compound; symmetry; case; functional; result
HfZr2C3; -; (10-10) film, about 11 Å thick ({211} on the underlying cubic axes), with Si for the outermost C; HSE06 hybrid DFT; average DOS within approximately ±0.2 eV of the Fermi level 0.254 states/eV per atom
intermetallic V5Au; Cmmm; (100)-oriented surface, 8.7 Å thick film; r2SCAN meta-GGA; average DOS within approximately ±0.2 eV of the Fermi level 1.180 states/eV per atom
211 MAX phase Ta2AlC; -; (11-20)-oriented surface, 7.7 Å thick film; HSE06 hybrid DFT; average DOS within approximately ±0.2 eV of the Fermi level 0.477 states/eV per atom
BaAu2GaAl; I-4m2; -; SG4; average DOS within approximately ±0.2 eV of the Fermi level 0.563 states/eV per atom
Ni3Si (nickel silicide); Pm-3m; -; r²SCAN+rVV10; "average DOS within approximately ±0.2 eV of the Fermi level 0.541 states/eV per atom; mean Fermi velocity ⟨v_F⟩ 1.594 10⁵ m/s"
ordered Ta0.5Nb0.5Mo; Cmm2; (010)-oriented surface, 9.2 Å thick film; HSE12; average DOS within approximately ±0.2 eV of the Fermi level 0.630 states/eV per atom
BaIr2As2 (barium iridium arsenide); I4/mmm; (100)-oriented surface, 8.1 Å thick film; HSE06 hybrid DFT; average DOS within approximately ±0.2 eV of the Fermi level 0.193 states/eV per atom
InAlPSb; P2_1/m; (010)-oriented surface, 9.9 Å thick film; HSE06 hybrid DFT; average DOS within approximately ±0.2 eV of the Fermi level 0.263 states/eV per atom
intermetallic RuPt4Pd; P4/mmm; (110)-oriented surface, 7.7 Å thick film; HSE06 hybrid DFT; average DOS within approximately ±0.2 eV of the Fermi level 0.951 states/eV per atom
YSc2ZrSb2 (yttrium scandium zirconium antimonide); I4mm; -; r²SCAN+SOC; average DOS within approximately ±0.2 eV of the Fermi level 0.960 states/eV per atom
intermetallic NiCuZnAl; F-43m; (110)-oriented surface, 8.2 Å thick film; vdW-DF3-opt1; average DOS within approximately ±0.2 eV of the Fermi level 0.399 states/eV per atom
intermetallic Sr2CaAg3; P-3m1; (10-10)-oriented surface, 9.3 Å thick film; DFT-LDA; average DOS within approximately ±0.2 eV of the Fermi level 0.655 states/eV per atom
Co2ZrGe2 (cobalt zirconium germanide); I4/mmm; -; r²SCAN-L; average DOS within approximately ±0.2 eV of the Fermi level 0.606 states/eV per atom
intermetallic Ag9Cu; P4/mmm; (110)-oriented surface, 8.1 Å thick film; r2SCAN meta-GGA; average DOS within approximately ±0.2 eV of the Fermi level 0.286 states/eV per atom
Ti3Ir2Ge3 (titanium iridium germanide); P-62m; (10-10)-oriented surface, 12.2 Å thick film; DFT-LDA; average DOS within approximately ±0.2 eV of the Fermi level 0.887 states/eV per atom
TaNb2Ge2 (tantalum niobium germanide); P4/mbm; (100)-oriented surface, 10.2 Å thick film; rev-vdW-DF2; average DOS within approximately ±0.2 eV of the Fermi level 0.587 states/eV per atom